compound	system	method	remark	Fe 2p3/2 chemical shift referenced to the iron atom bonded to 5 C in the free Fe(CO)5 molecule [eV]
(-111)-oriented monoclinic HfO2 after surface hydroxylation (2.3 × 10¹⁴ terminal and 2.3 × 10¹⁴ bridging OH groups/cm²)	Fe atom (in C4FeO4; bonded to 4 C, and to O of the surface) of the adsorbed product of the step Fe(CO)5 → Fe(CO)4* + CO, 0.76 nm⁻² coverage	PBEsol ΔSCF on r2SCAN+rVV10 geometries	not checked against measurements; the product may have lower forms; less sure, as electrons probably drifted into a level that the hole pulls down; less sure for a transition metal in a compound	-1.69